[r2SCAN+U] orthorhombic V2SiO5 (#70): maximum local magnetic moment = 1.48 μ_B, spontaneous magnetization = 0.00 T, FM stabilisation energy against the most favourable competing order = -101 meV per magnetic atom
[r2SCAN+U] monoclinic Fe7CoSi4O16 (#7): bulk modulus K = 140 GPa
[r2SCAN+rVV10] rhombohedral silver tantalate (#167): bulk modulus K = 202 GPa
[r2SCAN meta-GGA] RbCr3O5 (P21/m): E_form = -2.30 eV per atom